First-principles data

MnRhO4 (space group No. 4) by BEEF-vdW → net spin moment 0.34 μB per atom
W2MoTiTe8 (space group No. 156) by DFT (LDA) (remark: doubtful: it includes the strain energy of another functional's geometry) → E_form -0.26 eV per atom